Computed values

Q: What does GGA-PBEsol give for Ru3LiSi2 (P4/mmm, no. 123) (in the unit cell of Ru3ZnSi2)?
A: The near-Fermi-level density of states (DOS, window half-width ≈ 0.2 eV) is 0.722 states/eV per atom, the intraband plasma frequency ωp (isotropic average) is 6.445 eV, the ωp (basal plane) is 7.389 eV, the c-axis Drude plasma frequency is 3.924 eV, the product of resistivity and electron mean free path, averaged over directions is 7.339 10⁻¹⁶ Ω m² and the product of resistivity and electron mean free path in the ab plane is 5.824 10⁻¹⁶ Ω m².

Task: estimate the HSE03 result for Cu2AgZn (P4/mmm, no. 123).
Answer: frequency of the lowest Γ-point optical mode (negative values denote imaginary frequencies) 117.6 cm-1

When unstrained ZnS (phase not stated) is measured, the band gap is 3.68 eV (300 K, direct).
Q: What does DFT-LDA give for ZnS (zinc sulfide) (R3m, no. 160) (+4.5% (0001) biaxial strain, out-of-plane dimension fixed)?
A: The calculated bandgap energy is 1.62 eV.

Q: What does GGA-PBEsol give for Mg2SnSiO6 (R3, no. 146)?
A: The birefringence (ne − no) is -0.107.

Q: What does PET-MAD-S 1.6 (machine-learned potential) give for PbGe (Cm) (on the lattice of SnGe)?
A: The frequency of the lowest Γ-point optical mode (negative values denote imaginary frequencies) is 19.33 cm-1.

Q: What does GGA-PBEsol give for LaRu2GeSi (I4mm, no. 107)?
A: The bulk elastic modulus is 134 GPa.

Q: What does GGA-PBEsol give for MgZrTeO6 (P312, no. 149) (under biaxial strain of +3% in the (11-20) plane)?
A: The calculated smallest valence-to-conduction band gap at the same k-point is 2.387 eV.

Q: What does vdW-DF2 give for MoRh2Zn (P4/mmm, no. 123)?
A: The near-Fermi-level density of states (DOS, window half-width ≈ 0.2 eV) is 0.697 states/eV per atom, the mean Fermi speed is 4.977 10⁵ m/s, the arithmetic mean of the Voigt and Reuss shear moduli is 77.64 GPa, the Hill Young's modulus EH is 200.7 GPa, the elastic constant C11 is 307.5 GPa and the elastic constant C12 is 80.86 GPa.

Task: estimate the r2SCAN+rVV10 result for Ga2AsSb (P3m1, no. 156) (under 4 GPa pressure).
Answer: cell volume per atom 24.1 Å3/atom

Q: What does r²SCAN give for TiIrCoAl (F-43m, no. 216) (under 8 GPa pressure)?
A: The cell parameter a is 5.921 Å, the mass density is 10.43 g/cm^3, the average nearest-neighbor distance is 2.564 Å, the shortest Ti–neighbor distance in the first coordination shell is 2.564 Å, the distance from titanium to the furthest atom in its first coordination sphere is 2.564 Å and the relative volume change is -3.498 %.

When Ga2O3 (C2/m) is measured, the bulk modulus is 202 GPa (β).
Task: estimate the GGA-PBEsol result for β-gallium oxide.
Answer: bulk elastic modulus 169 GPa

Task: estimate the optB88-vdW result for MgZnGe2As4 (Pc).
Answer: calculated bandgap energy 0.37 eV

Q: What does r²SCAN give for CsHTe (P21/m)?
A: The cell volume per atom is 40.3 Å3/atom.

When unstrained LiNbO3 (R3c) is measured, the smallest direct gap is 4.0 eV (single crystal, 298 K, direct transition).
Task: estimate the TPSS result for ferroelectric lithium niobate (R3c, no. 161) (under biaxial strain of -1% in the (11-20) plane).
Answer: calculated smallest valence-to-conduction band gap at the same k-point 3.773 eV

Q: What does PET-OMAD-S (machine-learned potential) give for NaBiSTe (R3m, no. 160)?
A: The formation energy per atom is -0.63 eV/atom.

Task: estimate the HSE result for Gd3GaO (Pm-3m, no. 221) (-3.6% uniaxial deformation along [001], cell otherwise fixed) (remark: not the ground state).
Answer: near-Fermi-level density of states (DOS, window half-width ≈ 0.2 eV) 0.434 states/eV per atom, spin polarization around the Fermi energy 30.90 %, largest local spin magnetic moment μ_spin 7.157 Bohr magnetons, elastic strain energy 13.51 meV per atom and uniaxial stress σ (positive in tension) -5.623 GPa

Task: estimate the optB88-vdW result for Mn3WB8 (Fmmm, no. 69).
Answer: near-Fermi-level density of states (DOS, window half-width ≈ 0.4 eV) 0.520 states/eV per atom, spin polarization around the Fermi energy 7.74 % and largest local spin magnetic moment μ_spin 2.696 Bohr magnetons

Task: estimate the PET-MAD-S 1.6 (machine-learned potential) result for kesterite Ag2ZnGeS4 (I-4, no. 82).
Answer: frequency of the lowest Γ-point optical mode (negative values denote imaginary frequencies) 31.23 cm-1

Q: What does LAK give for Mg2Sn2PAs3 (C2)?
A: The hole eff. mass (directional harmonic avg.) is 0.262 m_e.

Task: estimate the r2SCAN+D3(BJ) result for LiAlTe2O8 (C2/m, no. 12) (in the unit cell of LiAlSe2O8) (remark: without LO-TO splitting).
Answer: highest phonon wavenumber at q = 0 (without LO–TO splitting) 889 cm-1

Task: estimate the r2SCAN+rVV10 result for Zr2SSe3 (P-1, no. 2).
Answer: calculated smallest valence-to-conduction band gap at the same k-point 0.699 eV

Q: What does SG4 give for Sr3TiAl2O9 (P-3m1, no. 164) (remark: without LO-TO splitting)?
A: The highest phonon wavenumber at q = 0 (without LO–TO splitting) is 748 cm-1.

Experimentally, Ca2Nb2O7 (phase not stated) has a band gap of 4.3 eV (powder).
Q: What does HSE give for Ca2Nb2O7 (C2/m)?
A: The calculated bandgap energy is 5.67 eV.

Task: estimate the rVV10 result for Ga5N4 (R-3m, no. 166).
Answer: cell volume per atom 11.2 Å3/atom